Simulation summary

Within HSE06, Ra2LaOsO6 (space group Fm-3m) (remark: not the ground state) is found to have a volume of 16.2 Å³/atom.